Simulation summary

We ran r2SCAN+rVV10 shifted to the HSE06 gap on monoclinic C6H4CuN4O2 (P21/c) and found that its onset of direct absorption at 1 per μm is 3.39 eV, its calculated onset above band gap is 0.18 eV, its onset of direct absorption at 10 per μm is 3.96 eV, its direct absorption at 589 nm is 0.00 per μm and its efficiency of an ideal solar cell 0.5 μm thick by direct absorption is 1.6 %. When rhombohedral PuK2CsCl6 (R3) is calculated with r2SCAN+rVV10 shifted to the HSE06 gap, the onset of direct absorption at 1 per μm is 6.23 eV, the calculated onset above band gap is 2.46 eV, the onset of direct absorption at 10 per μm is 6.37 eV, the direct absorption at 589 nm is 0.00 per μm and the efficiency of an ideal solar cell 0.5 μm thick by direct absorption is 0.0 %.